{"compound": "bare tungsten(110)", "system": "reaction HfCl4 → HfCl3* + Cl* at a full inhibitor layer of butanal (bound by butanal → C4H7O* + ½ H2; 4.0 per nm²), less one molecule per cell,, slab cell with a surface area of 1.48 nm²", "method": "rev-vdW-DF2//r2SCAN+rVV10", "remark": "not checked against measurements", "transition-state level, with the zero of energy at the separated reactants [eV]": -1.92, "activation barrier from the adsorbed state [eV]": 0.05, "ΔE_TS, inhibited minus uninhibited surface, each at its best site [eV]": 0.70, "reaction energy from the separated reactants to the adsorbed products [eV]": -2.27}
{"compound": "phosphosilicate glass (P/Si molar ratio 0.125, simulated as Si₃₂P₄O₇₄)", "system": "reaction Si-O + HCl → Si-Cl + H-O of one molecule with one Si-O bond, for cleavage of one 1.63 Å bond selected for a low transition-state energy, where the attacked Si has 4 O neighbors and the departing O has 2 Si neighbors, with an Si–O–Si angle of 137°", "method": "r2SCAN on r2SCAN+rVV10 geometries", "remark": "barely checked against measurements; the glass is a bond-switching model; probably about 0.2 eV too low, to judge by coupled cluster on molecules; the highest of 2 saddles", "transition state energy E_TS (referenced to the free gas and pristine glass) [eV]": 0.96, "ΔE‡ relative to the molecule's lowest minimum beside the bond [eV]": 1.13}
{"compound": "bare molybdenum(110)", "system": "reaction GaCl3 → GaCl2* + Cl* at a full inhibitor layer of butanethiol (bound by BuSH → C4H9S* + ½ H2; 5.9 per nm²), less one molecule per cell,, slab cell with a surface area of 1.54 nm²", "method": "optB88-vdW//r2SCAN+rVV10", "remark": "not checked against measurements; the inhibitors move aside, over an unknown barrier; the top may be a constrained point on the way into the layer", "transition-state level, with the zero of energy at the separated reactants [eV]": -1.01}
{"compound": "organosilicate glass (SiCOH) with two methyl groups to three Si (modelled as Si27C18O45H54)", "system": "reaction Si-O + H2 → Si-H + H-O of one molecule with one Si-O bond, at one 1.63 Å bond picked for a low transition state, with the attacked Si bonded to 3 O and 1 C, and the leaving O to 2 Si at an angle of 134° to the bond", "method": "rev-vdW-DF2 on r2SCAN+rVV10 geometries", "remark": "barely checked against measurements; the glass is a bond-switching model; probably about 0.2 eV too low, to judge by coupled cluster on molecules", "transition state energy E_TS (referenced to the free gas and pristine glass) [eV]": 2.35, "ΔE‡ relative to the molecule's lowest minimum beside the bond [eV]": 2.28}
{"compound": "bare copper(111)", "system": "reaction Ru(tmm)(CO)3 → Ru(tmm)(CO)2* + CO* (Ru(tmm)(CO)3 = tricarbonyl(trimethylenemethane)ruthenium) at a full inhibitor layer of 1-hexyne (bound by BuCCH → C6H9* + ½ H2; 6.1 per nm²), less one molecule per cell,, slab cell with a surface area of 1.48 nm²", "method": "r2SCAN+rVV10", "remark": "not checked against measurements; the inhibitors move aside, over an unknown barrier; the top may be a constrained point on the way into the layer", "transition-state level, with the zero of energy at the separated reactants [eV]": 1.10, "ΔE_TS, inhibited minus uninhibited surface, each at its best site [eV]": 1.85}
{"compound": "glassy Nb₂O₅", "system": "reaction Nb-O + H2O → Nb-OH + H-O of one molecule with one Nb-O bond, attack at the Nb of one NbO5 unit, 1.91 Å bond taken as typical, leaving O shared by 2 Nb with a bridging angle of 151°", "method": "PBE0-D3(BJ) on r2SCAN+rVV10 geometries", "remark": "barely checked against measurements; a learned potential made the glass; other bonds change too; probably about 0.2 eV too low, to judge by coupled cluster on molecules; the search is unsure in glasses with a metal; the attacked bond doesn't fully break", "transition state energy E_TS (referenced to the free gas and pristine glass) [eV]": 0.76}
{"compound": "pristine TiN(100)", "system": "reaction [C5H7O2]* + Ru(tmm)(CO)3 → [C5H7O2]Ru(tmm)(CO)2* + CO (Ru(tmm)(CO)3 = tricarbonyl(trimethylenemethane)ruthenium) at a full inhibitor layer of acetylacetone (enol) (bound by Hacac → C5H7O2* + ½ H2; 3.4 per nm²), slab cell with a surface area of 1.78 nm²", "method": "rev-vdW-DF2//r2SCAN+rVV10", "remark": "not checked against measurements; from a constrained structure, not a true saddle", "transition-state level, with the zero of energy at the separated reactants [eV]": 4.99}
{"compound": "methylated amorphous SiO₂ as a model for SiOCH, with 2.8 Si–CH₃ nm⁻² and 1.4 OH nm⁻²", "system": "reaction O-H* + Ru(EtCp)(dmpd) → O-Ru(EtCp)* + Hdmpd (Ru(EtCp)(dmpd) = (2,4-dimethylpentadienyl)(ethylcyclopentadienyl)ruthenium) at a full inhibitor layer of butylphosphonic acid (bound by BuPO3H2 + OH* → PC4H10O3* + H2O; 0.7 per nm²), slab cell with a surface area of 1.45 nm²", "method": "ωB97M-V//r2SCAN+rVV10", "remark": "not checked against measurements; one patch of a glass that a learned potential made; the slab may have a lower form; the top may be a constrained point on the way into the layer", "transition-state level, with the zero of energy at the separated reactants [eV]": 1.29, "ΔE_TS, inhibited minus uninhibited surface, each at its best site [eV]": 0.86}
{"compound": "bare ruthenium(0001)", "system": "reaction HfCp(NMe2)3 → Hf(C5H5)(NMe2)2* + NMe2* (HfCp(NMe2)3 = (cyclopentadienyl)tris(dimethylamido)hafnium) at a full inhibitor layer of acetylacetone (enol) (bound by Hacac → C5H7O2* + ½ H2; 2.5 per nm²), less one molecule per cell,, slab cell with a surface area of 1.57 nm²", "method": "r2SCAN+rVV10", "remark": "not checked against measurements; from a constrained structure, not a true saddle", "transition-state level, with the zero of energy at the separated reactants [eV]": 0.51, "activation barrier from the adsorbed state [eV]": 1.72, "ΔE_TS, inhibited minus uninhibited surface, each at its best site [eV]": 3.00}
{"compound": "hydroxylated monoclinic ZrO2(-111), with 4.5 bridging OH per nm²", "system": "reaction O-[C4H12NSi]* + Zr(NMe2)4 → O-Zr(NMe2)3* + [C4H12NSi]NMe2* (Zr(NMe2)4 = tetrakis(dimethylamido)zirconium) at a full inhibitor layer of bis(dimethylamino)dimethylsilane (bound by SiMe2(NMe2)2 + H* → SiC4H12N* + C2H7N; 2.3 per nm²), 1.33 nm² cell", "method": "rev-vdW-DF2//r2SCAN+rVV10", "remark": "not checked against measurements; from a constrained structure, not a true saddle; the reference layer relaxed to a lower form", "transition-state level, with the zero of energy at the separated reactants [eV]": 3.54, "activation barrier from the adsorbed state [eV]": 4.08}
{"compound": "fluorine-doped silicate glass (SiOF) with 7 at% F (Si₃₆F₈O₆₈ supercell)", "system": "reaction Si-O + H2O → Si-OH + H-O of one molecule with one Si-O bond, attack at the Si of one SiO4 unit, 1.62 Å bond taken as typical, leaving O shared by 2 Si with a bridging angle of 150°", "method": "PBE0-D3(BJ) on r2SCAN+rVV10 geometries", "remark": "barely checked against measurements; the glass is a bond-switching model; probably about 0.2 eV too low, to judge by coupled cluster on molecules", "transition state energy E_TS (referenced to the free gas and pristine glass) [eV]": 1.39, "ΔE‡ relative to the molecule's lowest minimum beside the bond [eV]": 1.77}
{"compound": "amorphous Si₃N₄ film surface with NH₂ and NH site densities of 4.3 and 4.3 nm⁻², respectively", "system": "reaction [C4H10O3Si]H* + MoO2Cl2 → [C4H10O3Si]MoO2Cl* + HCl at a full inhibitor layer of butyltrihydroxysilane (bound by Si(nBu)(OH)3 + NH2* → SiC4H11O3* + NH3; 3.4 per nm²), less one molecule per cell,, slab cell with a surface area of 1.16 nm²", "method": "ωB97M-V//r2SCAN+rVV10", "remark": "not checked against measurements; its edge-sharing tetrahedra may be unusually reactive; one patch of a glass that a learned potential made; the reference layer relaxed to a lower form; the slab has a lower form", "transition-state level, with the zero of energy at the separated reactants [eV]": -0.09, "activation barrier from the adsorbed state [eV]": 1.31, "reaction energy from the separated reactants to the adsorbed products [eV]": -0.42, "reaction energy between isolated reactants and isolated products [eV]": -0.27}
{"compound": "amorphous Al₂O₃ surface with an OH density of 7.2 nm⁻²", "system": "reaction O-H* + MoO2Cl2 → O-MoO2Cl* + HCl at a full inhibitor layer of phenol (bound by phenol + OH* → C6H5O* + H2O; 3.6 per nm²), less one molecule per cell,, slab cell with a surface area of 1.11 nm²", "method": "optB88-vdW//r2SCAN+rVV10", "remark": "not checked against measurements; one patch of a glass that a learned potential made; the slab has a lower form", "transition-state level, with the zero of energy at the separated reactants [eV]": -0.20, "activation barrier from the adsorbed state [eV]": 1.05, "reaction energy from the separated reactants to the adsorbed products [eV]": -0.60, "reaction energy between isolated reactants and isolated products [eV]": -0.17}
{"compound": "glassy Zn₂SiO₄", "system": "reaction Zn-O + H2O → Zn-OH + H-O of one molecule with one Zn-O bond, at one 2.09 Å bond picked for a low product, with the attacked Zn bonded to 4 O, and the leaving O to 1 Si and 2 Zn at angles of 97° and 137° to the bond", "method": "r2SCAN on r2SCAN+rVV10 geometries", "remark": "barely checked against measurements; a learned potential made the glass; probably about 0.2 eV too low, to judge by coupled cluster on molecules; the search is unsure in glasses with a metal; a higher saddle may lie on the way", "transition state energy E_TS (referenced to the free gas and pristine glass) [eV]": -0.15, "ΔE‡ relative to the molecule's lowest minimum beside the bond [eV]": 0.70}
{"compound": "Cu native-oxide surrogate, Cu₂O(100) with 5.6 bridging OH per square nanometer", "system": "reaction HfCl4 → HfCl3* + Cl* at a full inhibitor layer of aniline (bound by aniline + OH* → C6H6N* + H2O; 4.2 per nm²), less one molecule per cell,, slab cell with a surface area of 1.43 nm²", "method": "HSE06-D3(BJ)//r2SCAN+rVV10", "remark": "not checked against measurements; a lower path may exist; the top may be a constrained point on the way into the layer", "transition-state level, with the zero of energy at the separated reactants [eV]": -0.73, "ΔE_TS, inhibited minus uninhibited surface, each at its best site [eV]": 0.55}
{"compound": "glassy Hf₂Si₂O₅N₂", "system": "reaction Si-N + NH3 → Si-NH2 + H-N of one molecule with one Si-N bond, mean value for 3 representative bonds", "method": "PBE0-D3(BJ) on r2SCAN+rVV10 geometries", "remark": "barely checked against measurements; a learned potential made the glass; probably about 0.2 eV too low, to judge by coupled cluster on molecules; the search is unsure in glasses with a metal; at some sites the attacked bond doesn't fully break; at some sites a higher saddle may lie on the way", "transition state energy E_TS (referenced to the free gas and pristine glass) [eV]": 2.11}